DFT results

Compound, System, Functional, Maximum S²σ/τ at 300 K [×10¹⁰ W/(m K² s)], Maximum S²σ/τ at 600 K [×10¹⁰ W/(m K² s)], Maximum S²σ/τ at 900 K [×10¹⁰ W/(m K² s)]
alpha-calcium pentafluoroaluminate, n-type carriers, r2SCAN + SOC, 3.2, 8.9, 16